Simulation summary

* tetragonal AuCu2Li (P4/mmm, no. 123): GGA-PBEsol D(E) averaged from about 0.2 eV below to about 0.2 eV above EF 0.283 states/eV per atom, average Fermi velocity 8.057 10⁵ m/s, Hill-averaged shear modulus GH 45.95 GPa, Young's modulus (Voigt–Reuss–Hill average) 122.1 GPa, elastic stiffness coefficient c11 145.1 GPa, elastic stiffness coefficient c12 96.09 GPa
* TaAlSi (Fdd2): HSE D(E) averaged from about 0.2 eV below to about 0.2 eV above EF 0.242 states/eV per atom, Hill-averaged shear modulus GH 105.6 GPa, Young's modulus (Voigt–Reuss–Hill average) 263.1 GPa, νH 0.245, longitudinal sound velocity vl (polycrystalline) 6.064 km s⁻¹, polycrystalline transverse sound velocity 3.522 km s⁻¹
* rhombohedral Au6Nb2Ta (R-3m, no. 166), 2 GPa: OFR2 D(E) averaged from about 0.2 eV below to about 0.2 eV above EF 0.285 states/eV per atom
* Hf2Zr2N3 (I4/mmm): GGA-PBEsol D(E) averaged from about 0.2 eV below to about 0.2 eV above EF 0.457 states/eV per atom, Hill-averaged shear modulus GH 109.7 GPa, Young's modulus (Voigt–Reuss–Hill average) 283.7 GPa, elastic stiffness coefficient c11 376.3 GPa, elastic stiffness coefficient c12 209.6 GPa, elastic stiffness coefficient c13 120.5 GPa
* cubic AlGa2 (Fd-3m, no. 227): LDA (VWN) D(E) averaged from about 0.2 eV below to about 0.2 eV above EF 0.399 states/eV per atom
* Nb2Ni3 (Immm): r²SCAN D(E) averaged from about 0.2 eV below to about 0.2 eV above EF 0.752 states/eV per atom
* tetragonal PtTiZn (P4/nmm, no. 129): LDA (VWN) D(E) averaged from about 0.2 eV below to about 0.2 eV above EF 0.649 states/eV per atom
* tetragonal Al2RhRu2Ti (P4mm, no. 99): WC D(E) averaged from about 0.2 eV below to about 0.2 eV above EF 0.342 states/eV per atom
* Ti3IrGa5 (P-62m), on the lattice of Zr3IrGa5: r2SCAN+SOC D(E) averaged from about 0.2 eV below to about 0.2 eV above EF 0.608 states/eV per atom
* Al3Ru2 (P-3m1), on the lattice of Al3Ni2: r²SCAN D(E) averaged from about 0.2 eV below to about 0.2 eV above EF 0.250 states/eV per atom
* tetragonal MgPd2Pt (P4/mmm, no. 123), -1% equibiaxial strain in (001): LAK D(E) averaged from about 0.2 eV below to about 0.2 eV above EF 0.925 states/eV per atom, average Fermi velocity 3.890 10⁵ m/s
* tetragonal AsGaInSb (P4mm, no. 99), +0.75% equibiaxial strain in (001): optPBE-vdW D(E) averaged from about 0.2 eV below to about 0.2 eV above EF 0.390 states/eV per atom, average Fermi velocity 7.504 10⁵ m/s, strain energy per atom 0.636 meV/atom, mean in-plane stress σ∥ (positive = tensile) 0.507 GPa
* hexagonal LaPtSn (P-6m2, no. 187): WC D(E) averaged from about 0.2 eV below to about 0.2 eV above EF 0.559 states/eV per atom, average Fermi velocity 4.197 10⁵ m/s
* trigonal AlSi2Sr (P-3m1, no. 164), constrained to the LaAlSi2 lattice: SG4 (remark: doubtful: this method may have relaxed the cell to another structure than the given one) D(E) averaged from about 0.2 eV below to about 0.2 eV above EF 0.312 states/eV per atom
* hexagonal GeNi2 (P6_3/mmc, no. 194), +1% (11-20) biaxial strain, out-of-plane dimension fixed: GGA-PBEsol D(E) averaged from about 0.2 eV below to about 0.2 eV above EF 0.624 states/eV per atom, strain energy per atom 3.040 meV/atom, mean in-plane stress σ∥ (positive = tensile) 4.017 GPa
* trigonal Se2SnTe2Zr (P3m1, no. 156), constrained to the ZrTiSe2Te2 lattice: rVV10 D(E) averaged from about 0.2 eV below to about 0.2 eV above EF 0.418 states/eV per atom
* Ga3AlN3P (P3m1): r²SCAN D(E) averaged from about 0.2 eV below to about 0.2 eV above EF 0.052 states/eV per atom
* monoclinic Au5Pt (C2/m, no. 12), 12 GPa: r²SCAN D(E) averaged from about 0.2 eV below to about 0.2 eV above EF 0.320 states/eV per atom
* tetragonal CuGaNi2 (P4/mmm, no. 123), constrained to the Pt2CuGa lattice: r²SCAN D(E) averaged from about 0.2 eV below to about 0.2 eV above EF 0.377 states/eV per atom, largest on-site spin moment 0.000 μB
* tetragonal Cu2Si4TiZr (P4mm, no. 99): HSE D(E) averaged from about 0.2 eV below to about 0.2 eV above EF 0.355 states/eV per atom
* rhombohedral MnPt (R-3m, no. 166): GGA-PBEsol (remark: not the ground state; doubtful) D(E) averaged from about 0.2 eV below to about 0.2 eV above EF 1.271 states/eV per atom, average Fermi velocity 3.287 10⁵ m/s
* Sc3CoAl3Ge2 (P-62m), +1.5% biaxial strain in the (10-10) plane: r2SCAN+rVV10 D(E) averaged from about 0.2 eV below to about 0.2 eV above EF 0.298 states/eV per atom, strain energy per atom 5.706 meV/atom, mean in-plane stress σ∥ (positive = tensile) 3.506 GPa
* hexagonal AlMo4N2Ru (P-6m2, no. 187), constrained to the Ti4RuAlN2 lattice: HSE D(E) averaged from about 0.2 eV below to about 0.2 eV above EF 0.724 states/eV per atom
* CaAu5 (F-43m), on the lattice of SrAu5: DFT-LDA (remark: doubtful) D(E) averaged from about 0.2 eV below to about 0.2 eV above EF 0.323 states/eV per atom
* tetragonal Ag2AsCuTe4 (I-4, no. 82), +2% equibiaxial strain in (110): PBEsol+D3(BJ) D(E) averaged from about 0.2 eV below to about 0.2 eV above EF 0.356 states/eV per atom
* tetragonal AuPt2Zn (I-4m2, no. 119), -1% equibiaxial strain in (001): GGA-PBEsol D(E) averaged from about 0.2 eV below to about 0.2 eV above EF 0.626 states/eV per atom, average Fermi velocity 4.061 10⁵ m/s, strain energy per atom 1.481 meV/atom, mean in-plane stress σ∥ (positive = tensile) -1.583 GPa
* tetragonal CN2Ti3 (I4/mmm, no. 139): DFT-LDA D(E) averaged from about 0.2 eV below to about 0.2 eV above EF 0.339 states/eV per atom
* trigonal C3Nb3TaTi2 (P3m1, no. 156): r²SCAN D(E) averaged from about 0.2 eV below to about 0.2 eV above EF 0.741 states/eV per atom
* tetragonal Ni2PdPt (P4/mmm, no. 123): DFT-LDA D(E) averaged from about 0.2 eV below to about 0.2 eV above EF 1.821 states/eV per atom, average Fermi velocity 2.498 10⁵ m/s, electron spin polarization in an energy window around EF -33.98 %, largest on-site spin moment 0.503 μB
* TiCu3 (Pmmn), -3% uniaxial strain along [010], other dimensions held: GGA-PBEsol D(E) averaged from about 0.2 eV below to about 0.2 eV above EF 0.649 states/eV per atom, strain energy per atom 8.720 meV/atom, uniaxial normal stress (compression negative) -7.881 GPa
* orthorhombic AuLaSi (Pmma, no. 51): HSE D(E) averaged from about 0.2 eV below to about 0.2 eV above EF 0.481 states/eV per atom
* delafossite PdCoO2 (R-3m), +1% uniaxial strain along [0001]: HSE D(E) averaged from about 0.2 eV below to about 0.2 eV above EF 0.079 states/eV per atom, strain energy per atom 1.806 meV/atom, uniaxial normal stress (compression negative) 5.684 GPa